First-principles data

1. cleavage of hydrogen from surface-bound SiHCl, with SiCl and H both staying adsorbed, on C54-TiSi2(111) terminated by silicon: rev-vdW-DF2 Si-H bond length in the transition state (breaking bond) 2.32 angstrom, rigid-slab imaginary frequency at the first-order saddle point, given as a positive number 437 cm-1, q_ads(TS), net Bader charge -0.63 e, ZPE correction to Ea,fwd -0.08 eV
2. the reaction SiH2OC(CH3)(CHC(CH3)(O))* → SiHOC(CH3)(CHC(CH3)(O))* + H* on Mo(110): rev-vdW-DF2 Si-H bond length in the transition state (breaking bond) 2.00 angstrom, rigid-slab imaginary frequency at the first-order saddle point, given as a positive number 571 cm-1, q_ads(TS), net Bader charge -2.10 e, ZPE correction to Ea,fwd -0.10 eV